Calculated properties

rev-vdW-DF2 gives the band of the Hf-O stretch of OH bonded to Hf (mixed with the bend of OH bonded to Hf; the higher in wavenumber of 2 such; one mode per cell) at the reacting site before the step Hf-O-H* + HfCl4 → Hf-O-HfCl3* + HCl (earlier: HfCl4 binds at O-H and loses Cl as HCl, then H2O replaces the grafted group's Cl with OH, releasing HCl (three times)) on α-cristobalite SiO2(101) with 4.9 single silanols per nm² (1.6 nm² cell) a mean length of the stretching bonds of 1.998 Å.